Simulation summary

According to PBEsol, the (001) surface of MgO (space group Fm-3m) (6.3 Å film) has an ionization potential of 5.28 eV. When MgO (Fm-3m) is measured, the ionisation energy is 6.7 eV (MIES).

At the PBEsol level, a two-dimensional crystal of PtSe$_{2}$ shows an ionization potential of 5.73 eV.

According to HSE06, a film with its surfaces parallel to the (11-20) planes of KCaCO$_{3}$F (roughly 8 Å in thickness, outermost O sites occupied by S) has an ionization potential of 6.28 eV.

At the HSE06@PBE level, a two-dimensional crystal of ReAg$_{2}$Cl$_{6}$ (space group R-3) (N = 2 layers) shows an ionization potential of 7.21 eV.

According to PBE+D4, a two-dimensional crystal of Al$_{3}$InGa$_{2}$TeSe$_{5}$ (remark: doubtful) has an ionization potential of 5.80 eV.

At the r2SCAN level, a (110)-oriented cubic Na$_{3}$Bi surface (film thickness 10.8 Å) shows an ionization potential of 3.31 eV.

At the r²SCAN+D3(BJ) level, a (100)-oriented SrBiO$_{2}$I surface (space group Cmcm) (film thickness 11.7 Å) shows an ionization potential of 6.24 eV.

At the HSEsol level, a two-dimensional crystal of tetradymite-type Sb$_{2}$SeTe$_{2}$ (N = 2 layers) shows an ionization potential of 5.02 eV.

At the LDA level, a (010)-oriented HfO$_{2}$ surface (space group Pca2$_{1}$) (film thickness 15.2 Å) shows an ionization potential of 7.40 eV.

At the HSE06@PBE level, the (001) surface of BiPO4 (space group Cmcm) (7.2 Å film) shows an ionization potential of 8.17 eV.

At the PBE+D3(BJ) level, a two-dimensional crystal of InAlS$_{3}$ (space group Cm) (N = 2 layers) (remark: doubtful) shows an ionization potential of 6.50 eV.

According to LDA, a (100)-oriented SnSi$_{2}$Ge$_{3}$ surface (space group I-4m2) (slab thickness 4.1 Å, H-passivated) has an ionization potential of 4.61 eV.

At the PBEsol level, a (11-20)-oriented CuAgBr$_{2}$ surface (space group R3m) (film thickness 6.1 Å) shows an ionization potential of 5.54 eV.

According to PBE, the (100) surface of CdSn2O3 (space group C2/m) (4.6 Å film) has an ionization potential of 4.40 eV.

According to LDA, a two-dimensional crystal of tetragonal BiOI (space group P4/nmm) (thickness 1 layer) has an ionization potential of 6.50 eV.

At the HSE06 level, a two-dimensional crystal of 2H-WTe$_{2}$ (thickness 1 layer) shows an ionization potential of 5.01 eV.

At the PBE+D3(BJ) level, a two-dimensional crystal of Ga$_{2}$SeS (space group P3m1) (N = 4 layers) (remark: doubtful) shows an ionization potential of 5.86 eV.

At the PBE level, a (010)-oriented ZnTiO$_{3}$ surface (space group Pna2$_{1}$) (film thickness 7.6 Å) shows an ionization potential of 7.06 eV.

At the LAK level, a (001)-oriented B1 BaO surface (film thickness 11.2 Å) shows an ionization potential of 3.24 eV. When BaO (Fm-3m) is measured, the ionisation energy is 5 eV (photoemission threshold).

According to PBE, the (110) surface of HgTe (space group F-43m) (9.2 Å film) has an ionization potential of 4.84 eV. As measured, HgTe (F-43m) has an ionisation energy of 5.5 eV (photoelectric threshold).

At the PBEsol level, the (0001) surface of alpha-quartz SiO2 (space group P3121) (7.3 Å film) shows an ionization potential of 8.46 eV. Measurements on SiO2 (amorphous) find an ionisation energy of 9.4 eV.

According to HSE06@PBE, a (110) film of Si2N2O (about 9 Å thick, with Sb for the outermost N) has an ionization potential of 5.33 eV.

According to HSE06, a (110)-oriented chalcopyrite ZnSnAs$_{2}$ surface (film thickness 4.1 Å) has an ionization potential of 5.50 eV.

At the HSE06@PBE level, a (11-20)-oriented CdZnS$_{2}$ surface (space group P3m1) (film thickness 3.9 Å) shows an ionization potential of 7.02 eV.

According to PBE0@PBE, a two-dimensional crystal of WMoSTe$_{3}$ (space group Pmc2$_{1}$) (N = 2 layers) (remark: doubtful) has an ionization potential of 4.79 eV.

According to LDA, the (001) surface of BaCO3 (space group Pnma) (8.9 Å film) has an ionization potential of 4.37 eV.

At the r2SCAN level, a (100)-oriented BiCuSeO surface (space group P4/nmm) (film thickness 7.9 Å) shows an ionization potential of 4.39 eV.

According to PBE+D3(BJ), a sheet of PbTiBr6 (space group R3) (4 layers) (remark: doubtful) has an ionization potential of 6.85 eV.

According to PBEsol, the (110) surface of CsI (space group Fm-3m) (5.4 Å film) has an ionization potential of 5.40 eV. Measurements on CsI (Pm-3m) find an ionisation energy of 6.4 eV (photoemission threshold).

According to LDA, a (10-10)-oriented 4H-SiC surface (slab thickness 5.4 Å, H-passivated) has an ionization potential of 5.07 eV.

According to PBEsol, a (010)-oriented TlSbSn$_{2}$O$_{6}$ surface (space group Amm2) (film thickness 5.8 Å) has an ionization potential of 5.65 eV.

At the HSE06 level, the (001) facet of clausthalite (PbSe) (film thickness 9.2 Å) shows an ionization potential of 4.71 eV.